Calculated properties

| Compound | Symmetry | System | Method | Remark | Result |
|---|---|---|---|---|---|
| ordered Ag2Si0.5Ge0.5STe2 | Cm | superlattice with 1/1 periodicity | r2SCAN | doubtful: the gap is so narrow that the bands may be inverted | hole mass (harmonic mean over directions) 0.717 m_e |
| ordered Sn0.5Si0.5O2 | I41/a | - | r2SCAN | - | energy of formation -2.3 eV/atom |
| NiSnSb2 | P3m1 | - | MACE-MPA-0 (machine-learned potential) | - | volume 29 Å³/atom |
| Bi2AgPdBa | P4/nmm | - | PET-MAD-S 1.6 (machine-learned potential) | - | volume 28 Å³/atom |